SnPdSc in #186 by PET-MAD-S 1.6 (machine-learned potential) => shear modulus (Hill average) 37.24 GPa, Young's modulus (Hill average) 97.80 GPa, elastic constant C11 176.6 GPa, elastic constant C12 99.31 GPa, elastic constant C13 60.34 GPa, elastic constant C33 81.79 GPa
GaCu₂BSe₄ in #82 by r2SCAN => shear modulus (Hill average) 40.10 GPa, Young's modulus (Hill average) 103.2 GPa, highest zone-centre vibration of the computed cell 533.7 cm⁻¹, energy of mixing from CuGaSe2 and CuBSe2 in the I-42d structure 10.15 meV/atom, Poisson's ratio (Hill average) 0.287, longitudinal speed of sound in a polycrystal 4.884 km/s
TaW7 in P4/mmm by HSE06 => shear modulus (Hill average) 152.1 GPa, Young's modulus (Hill average) 393.1 GPa, elastic constant C11 516.3 GPa, elastic constant C12 240.3 GPa, elastic constant C13 188.9 GPa, elastic constant C33 563.2 GPa
V₄Hf₂CN₅ in #156 by PET-MAD-S 1.6 (machine-learned potential) => shear modulus (Hill average) 138.3 GPa, Young's modulus (Hill average) 354.8 GPa, elastic constant C11 429.6 GPa, elastic constant C12 195.0 GPa, elastic constant C13 188.4 GPa, elastic constant C33 440.3 GPa
Li₆OTe₂ in #164 by PET-OMat-S (machine-learned potential) => shear modulus (Hill average) 15.09 GPa, Young's modulus (Hill average) 39.12 GPa, elastic constant C11 60.01 GPa, elastic constant C12 26.47 GPa, elastic constant C13 18.47 GPa, elastic constant C33 45.47 GPa
Co₄RhIr₅ in #38 by PET-OMat-S (machine-learned potential) => shear modulus (Hill average) 156.9 GPa, Young's modulus (Hill average) 385.2 GPa, highest zone-centre vibration of the computed cell 245.1 cm⁻¹, energy of mixing from Rh3Co2 and Ir3Co2 in the I4/mmm structure -4.187 meV/atom, Poisson's ratio (Hill average) 0.228, longitudinal speed of sound in a polycrystal 5.175 km/s
NaSbO₂ in #15 by MACE-MPA-0+D3(BJ) (machine-learned potential) (remark: doubtful: it relaxed to a cell whose proportions differ from the given one's by over 8%) => shear modulus (Hill average) 27.88 GPa, Young's modulus (Hill average) 70.48 GPa, Poisson's ratio (Hill average) 0.264, longitudinal speed of sound in a polycrystal 4.231 km/s, transverse speed of sound in a polycrystal 2.396 km/s, elastic Debye temperature 320.9 K
ZrScSi₂Sb₂ in #99 by PET-MAD-S 1.6 (machine-learned potential) => shear modulus (Hill average) 66.69 GPa, Young's modulus (Hill average) 160.5 GPa, elastic constant C11 145.0 GPa, elastic constant C12 63.53 GPa, elastic constant C13 58.73 GPa, elastic constant C33 158.5 GPa